Simulation summary

| formula | symmetry | system | functional | remark | result |
|---|---|---|---|---|---|
| orthorhombic La-Ti-Ni compound LaTiNi₂ | Amm2 | - | HSE06 | - | mean Fermi velocity 3.526 10⁵ m/s |
| YGa4AlP6 | P3m1 | - | PBEsol | doubtful | mean electronic relative permittivity 10.35; long-wavelength refractive index (mean over directions) 3.217 |
| foordite (Nb₂O₆Sn) | - | -3.6% uniaxial strain along [100], other dimensions held | SevenNet-0 (machine-learned potential) | - | energy relative to the unstrained cell 8.469 meV/atom; uniaxial stress, positive in tension -5.652 GPa |
| tetragonal Sc-In-Ga-Sn compound Sc₆In₄GaSn | I4/mmm | - | HSE06 | - | density of states within about 0.4 eV of the Fermi level 0.680 states/eV per atom; highest zone-centre vibration of the computed cell 254.9 cm⁻¹ |
| CdHgZn6S8 | P3m1 | - | HSE06 | - | calculated smallest direct gap 1.874 eV |
| GaCl2I | P-1 | at 2 GPa | HSE06+D3 | - | lattice constant a 6.533 Å; lattice constant b 6.387 Å; lattice constant c 7.031 Å; density 3.859 g/cm³; mean distance to the nearest neighbour 2.245 Å; shortest distance from Ga to its first shell of neighbours 2.125 Å |
| Ca2MgN2 | C2/m | +1% biaxial strain in the (001) plane, other dimensions held | AM05 | - | energy relative to the unstrained cell 1.695 meV/atom; mean in-plane stress, positive in tension 1.657 GPa |
| rhombohedral magnesium zinc selenide (MgZnSe₂) | R3̄m | - | PBEsol on HSE06 bands + SOC | - | electron mobility at 300 K (mean over directions) 153.8 cm²/(V s); electron mobility at 300 K (in the basal plane) 152.8 cm²/(V s); electron mobility at 300 K (along c) 155.8 cm²/(V s); electron mobility at 300 K (in the strained plane, on average) 154.3 cm²/(V s); electron mobility at 300 K (normal to the strained plane) 152.8 cm²/(V s); hole mobility at 300 K (mean over directions) 10.50 cm²/(V s) |
| orthorhombic magnesium mercury telluride (MgHgTe₂) | Pmn2₁ | - | AM05 | - | transverse speed of sound in a polycrystal 1.312 km/s; elastic Debye temperature 137.9 K |
| monoclinic Au₂Cu₂O₄PbSn | C2 | - | HSE06 | - | calculated smallest direct gap 1.907 eV; hole mass (harmonic mean over directions) 0.728 m_e |
| BaMgAu2 | R-3m | - | AM05 | - | elastic Debye temperature 193.0 K |
| trigonal BeHg₂SSe₂ | P3m1 | - | r2SCAN | - | formation energy -0.37 eV per atom |
| tetragonal Ca-La-Ga compound CaLa₂Ga₃ | P4/mmm | - | r2SCAN | - | density of states within about 0.2 eV of the Fermi level 0.679 states/eV per atom |
| Mg3NiSc4 | Im-3m | - | PET-OMAD-S (machine-learned potential) | doubtful: the cell and its end members may not have kept one structure | energy of mixing from MgSc and NiSc in the Pm-3m structure 97.26 meV/atom |
| Ga3PAs2 | Cmc21 | - | GFN1-xTB (tight binding) | - | volume 23.5 Å³ per atom |
| Al5AgSe8 | F-43m | - | PBEsol | - | formation energy -0.75 eV per atom |